formula; space group; method; remark; result
TaCu5; P-62m; DFT-LDA; -; electronic density of states near the Fermi level (within about 0.2 eV) 0.429 states/eV per atom
LaPt3Cu2; P6/mmm; r²SCAN; -; "electronic density of states near the Fermi level (within about 0.2 eV) 0.441 states/eV per atom; ħω_p (directional average) 4.427 eV; in-plane Drude plasma frequency 3.938 eV; intraband plasma energy for polarisation parallel to the c axis 5.272 eV; ρ × λ (directional average) 14.68 10⁻¹⁶ Ω m²; basal-plane resistivity scaling figure of merit (ρ0λ) 17.27 10⁻¹⁶ Ω m²"
Ta3MoW4; Cmmm; OFR2; -; electronic density of states near the Fermi level (within about 0.2 eV) 0.508 states/eV per atom
CrPt2Ni2; C2/m; DFT-LDA; not the ground state; "electronic density of states near the Fermi level (within about 0.2 eV) 1.375 states/eV per atom; spin polarisation in the vicinity of the Fermi level 22.74 %; maximum atom-resolved spin moment 0.972 μ_B"